Calculated properties

HSE06 gives ZrTl2F6 [P-3m1, #164] a calculated smallest direct gap of 6.286 eV.
LDA gives ordered Cs0.5K0.5Br [Fm-3m, #225] a calculated smallest direct gap of 4.333 eV.
HSE06 predicts that CaHP [Pnma, #62] has a calculated smallest direct gap of 1.477 eV.
HSE06 predicts that HgPb4SSe4 [R3m, #160] has a calculated smallest direct gap of 1.299 eV.
HSE06 predicts that Al3NP2 [P63mc, #186] has a calculated smallest direct gap of 0.912 eV.
PBEsol predicts that PtSiS [Pca21, #29] (at 5 GPa) has a calculated smallest direct gap of 1.883 eV.
RS-DDH predicts that ordered RbBr0.5I0.5 [R-3m, #166] has a calculated smallest direct gap of 6.244 eV.
PBE0-1/3 gives 10H-SiC [P3m1] (+0.5% uniaxial strain along [0001]) a calculated smallest direct gap of 5.507 eV. Experimentally, unstrained SiC (3C, F-43m) has a smallest direct gap of 6.0 eV (298 K).